First-principles data

When titanium aluminum carbide 312 MAX phase is calculated with DFT (PBEsol) (remark: doubtful: the average over energy may be far from the value at the Fermi level itself, and can even change the other way), the density of states within about 0.4 eV of the Fermi energy is 0.320 states/eV per atom. When Sc4PdPt3Sb4 in P-43m, No. 215 is calculated with DFT (PBE), the average electron effective mass is 0.97 mₑ. We ran DFT (PBE) on a (110)-oriented ZrCrRu2 surface in P4/mmm, No. 123 (8.9 Å film) and found that its net magnetization is 0.50 Bohr magnetons per atom. When a (001)-oriented B31 nickel monosilicide surface (5.5 Å film) is calculated with DFT (PBE) (remark: doubtful: it includes the strain energy of another functional's geometry), the surface energy γ is 1.95 J m⁻².